DFT results

We ran DFT (PBEsol) on Hg substituting for Li in LiLuC2O6 (R-3) (1 in 4) and found that its substitution energy E_sub is 5.33 eV.
When W-site Ta in tetragonal WMo2Cr (P4mm, #99) (substitution level 1/8) is calculated with SCAN+rVV10 (remark: doubtful: it includes the strain energy of another functional's geometry), the substitution energy E_sub is -0.48 eV.
We ran PET-OMAD-S+D3(BJ) (machine-learned potential) on Ga-site Si (site 1 of 3) in monoclinic In3Ga3Al2Sb8 (Cm, #8) (substitution level 1/9) and found that its substitution energy E_sub is 0.77 eV.
We ran r²SCAN+SOC on As-site P in trigonal Sc3AsS2 (P-3m1, #164) (substitution level 1/4) and found that its substitution energy E_sub is -0.35 eV.
We ran PET-OMat-S (machine-learned potential) on Se-site S in tetragonal MgCu2SnSe4 (P-42m, #111) (substitution level 1/16) and found that its substitution energy E_sub is -0.16 eV.
When O-site F (site 3 of 3) in hexagonal tricalcium silicate (Ca3SiO5) (P63mc, #186) (substitution level 1/20) is calculated with r²SCAN+D3(BJ) (remark: doubtful: it includes the strain energy of another functional's geometry), the substitution energy E_sub is 2.15 eV.
We ran MACE-MPA-0 (machine-learned potential) on Ti-site As in cubic Ti3Pt (Pm-3n, #223) (substitution level 1/24) and found that its substitution energy E_sub is -0.11 eV.
When I-site S (site 2 of 3) in orthorhombic ZrI2Cl (Amm2, #38) (substitution level 1/16) is calculated with PET-OMat-S+D3(BJ) (machine-learned potential), the substitution energy E_sub is -0.22 eV.